Simulation summary

Y4Rh2Zn5 (space group P2/m) by r²SCAN → ε_1 at 633 nm -8.6, Im(ε) at 633 nm 15
YSc2Al9 (space group P4/mmm) by r²SCAN → ε_1 at 633 nm 9.7, Im(ε) at 633 nm 35
Rh5GaAl4 (space group P4/mmm) by r²SCAN → ε_1 at 633 nm 1.6, Im(ε) at 633 nm 14
YAuSi (space group Pmmm) by r²SCAN → ε_1 at 633 nm 1.4, Im(ε) at 633 nm 14
zirconium monosulfide (ZrS) (space group P63/mmc) by r²SCAN → ε_1 at 633 nm -2.6, Im(ε) at 633 nm 18
HfZr2NiCu2Al3 (space group Amm2) by r²SCAN → ε_1 at 633 nm 0.85, Im(ε) at 633 nm 22
MgIrPtZn (space group F-43m) by r²SCAN → ε_1 at 633 nm -7.7, Im(ε) at 633 nm 19
SrNi2Zn2 (space group Fddd) by r²SCAN → ε_1 at 633 nm -5.5, Im(ε) at 633 nm 15